* Cd4 S2 Se1 Te1 in Amm2: r2SCAN+D3(BJ) (remark: doubtful: it includes the strain energy of another functional's geometry) formation energy -0.69 eV/atom